DFT results

vdW-DF-C09 run on orthorhombic BaPbTa₂O₆ (space group #65), S atom occupying an O lattice site (S_O) (6-fold site), 1 of 18 replaced finished: DOS within ~0.4 eV of E_F = 0.311 states/eV per atom
DFT (r2SCAN) run on Mg5Si3 (space group I4/mcm), Zn substituting for Mg (5-fold site), 1 in 40 (remark: doubtful: the cells may differ in a second way, such as a distortion that only some of them made, so their differences needn't come from the stated change) finished: DOS within ~0.4 eV of E_F = 0.284 states/eV per atom
hybrid DFT (HSE06) run on rhombohedral SrY₂Al₉ (space group #166), neutral interstitial Y (Yᵢ), 48-atom simulation cell finished: DOS within ~0.4 eV of E_F = 0.389 states/eV per atom
DFT (PBEsol) run on Co2PtNi8 (space group C2/m) finished: DOS within ~0.4 eV of E_F = 1.294 states/eV per atom, spin polarisation near the Fermi level = -59.94 %, max. atomic spin moment m_s = 1.778 μ_B
r²SCAN+D3(BJ)-ATM run on SnHfNb2S8 (space group P2/m), neutral S vacancy (next to 1 Nb and 2 Sn), 24-atom cell finished: DOS within ~0.4 eV of E_F = 0.373 states/eV per atom
TPSS run on hexagonal YNi₃Si₂ (space group #194) finished: DOS within ~0.4 eV of E_F = 0.594 states/eV per atom
WC run on PdAgS4 (space group P2/c) finished: DOS within ~0.4 eV of E_F = 0.515 states/eV per atom
hybrid DFT (HSE06) run on Ta₄AlC₃ MAX phase finished: DOS within ~0.4 eV of E_F = 0.266 states/eV per atom
hybrid DFT (HSE06) run on SnSi3CGe3 (space group Pmm2), Al substituting for Si (next to 2 C), 16.7% Al finished: DOS within ~0.4 eV of E_F = 0.106 states/eV per atom
r²SCAN+SOC run on MgNi2In4 (space group R-3m) finished: DOS within ~0.4 eV of E_F = 0.466 states/eV per atom
DFT (PBEsol) run on tetragonal Sc₅As₄S (space group #87), Sn atom occupying an As lattice site (Sn_As), 1 of 16 replaced finished: DOS within ~0.4 eV of E_F = 0.226 states/eV per atom
DFT (r2SCAN) run on tetragonal Mg₃Pd₁₂Al (space group #123), neutral Pd vacancy (V_Pd) (site 4 of 5), 32-atom simulation cell finished: DOS within ~0.4 eV of E_F = 0.743 states/eV per atom
AM05 run on tetragonal YRhBC (space group #129), N atom occupying a C lattice site (N_C), 1 of 8 replaced finished: DOS within ~0.4 eV of E_F = 0.413 states/eV per atom
hybrid DFT (HSE06) run on Ti4AlSiN2 (space group P-6m2), neutral N vacancy, 32-atom cell finished: DOS within ~0.4 eV of E_F = 0.383 states/eV per atom
hybrid DFT (HSE06) run on tetragonal SrPt₂CuGa (space group #119), Cd atom occupying a Cu lattice site (Cd_Cu), 1 of 5 replaced finished: DOS within ~0.4 eV of E_F = 0.329 states/eV per atom
rev-vdW-DF2 run on trigonal Sr₂Au₆Ge₃ (space group #157), In atom occupying an Au lattice site (In_Au) (3-fold site), 1 of 18 replaced finished: DOS within ~0.4 eV of E_F = 0.381 states/eV per atom